When heavily bismuth-doped 3C-SiC (F-43m, doping concentration 1.5×10²¹ cm⁻³, 3.12% C-site substitution) (periodically repeated neutral dopants, lattice constants fixed at the undoped r2SCAN values, no SOC) is calculated with r2SCAN meta-GGA (remark: not checked against measurements; the valence band edge is ill-defined), the calculated mean energy of the Bi p level in the gap (above the valence band edge) is 0.25 eV, the calculated bottom of the Bi p level in the gap (above the valence band edge) is -0.17 eV, the calculated top of the Bi p level in the gap (above the valence band edge) is 0.58 eV, the filling of the Bi p level in the gap is 100 % and the share on Bi of the Bi p level in the gap is 28 %.